DFT (PBE) run on 2H-TaS2, free-standing 2D crystal, 3 monolayers finished: density of states within about 0.2 eV of the Fermi energy = 0.741 states/eV per atom
DFT (PBE) run on AlNbN2(11-20) slab in #166, 8.6-Å-thick slab finished: density of states within about 0.2 eV of the Fermi energy = 0.204 states/eV per atom
PBE+D3(BJ) run on VSn2S3Se3 in #8 finished: density of states within about 0.2 eV of the Fermi energy = 0.475 states/eV per atom, spin polarization P close to the Fermi level = 64.33 %, largest on-site spin moment = 1.118 μ_B
DFT (LDA) run on 4H-Ag(0001) slab in #194, 4.7-Å-thick slab (remark: doubtful) finished: density of states within about 0.2 eV of the Fermi energy = 0.296 states/eV per atom